Simulation summary

intermetallic V12Co3Ni (Pmmm) by r²SCAN -> reflectance (450 nm) 63 %, reflectance (550 nm) 72 %, reflectance (633 nm) 70 %, reflectance (650 nm) 71 %
intermetallic YSc2Al2 (Cmcm) by r²SCAN -> interband ε2 (3 eV) 15, interband ε2 (5 eV) 5.7
Fe2Si (diiron silicide) (P4/mmm) by r²SCAN -> states at the Fermi level per eV per atom of its element (Fe 3d) 0.63, states at the Fermi level per eV per atom of its element (Si 3p) 0.077
lithium chromium chloride (LiCr3Cl8) (R-3m) by r2SCAN+U+rVV10 -> theoretical whole band gap of the insulating spin 4.93 eV
intermetallic Ba3Zn3Al (C2/m) by r²SCAN -> formation energy -0.19 eV/atom
intermetallic MgNbNi2Sn2 (R3m) by r²SCAN -> theoretical band gap with spin-orbit coupling 0.00 eV
LiMgPdSn-type AlCoFeV by r²SCAN -> interband ε2 (3 eV) 24, interband ε2 (5 eV) 6.2
molybdenum aluminum germanide (Mo6AlGe) (Pm-3) by r²SCAN -> states at the Fermi level 0.50 per eV per atom
intermetallic MnPd2Au5 (Pbam) by r²SCAN -> sizes of spin moments (with spin-orbit coupling, Mn) 4.32 μB
intermetallic Y2Pd9In (P4/mmm) by r²SCAN -> permittivity at 633 nm (ε1) 9.6, permittivity at 633 nm (ε2) 23
scandium hafnium vanadium oxide (Sc2HfVO6) (R3) by r2SCAN+U -> quadrupole coupling size (V) 0.485 MHz, highest NQR line (V) 0.104 MHz
Sc4GaC2S (P-6m2) by r²SCAN -> states at the Fermi level per eV per atom of its element (Sc 3d) 0.28, states at the Fermi level per eV per atom of its element (Ga 4s) 0.044, states at the Fermi level per eV per atom of its element (Ga 4p) 1.25, states at the Fermi level per eV per atom of its element (C 2p) 0.041, states at the Fermi level per eV per atom of its element (S 3p) 0.004